Calculated properties

Task: estimate the RPBE on rescaled r²SCAN geometries result for a free-standing 1.11 nm thick (001) film of NiSi (space group Pnma) (16 atomic layers, both faces Si-terminated and cut 0.59 Å above the next Ni layer, with 5.9 O atoms/nm² adsorbed in an ordered layer on the top face) (remark: not checked against measurements).
Answer: adsorption energy per O atom relative to ½ O₂ (negative = bound, no ZPE) -2.65 eV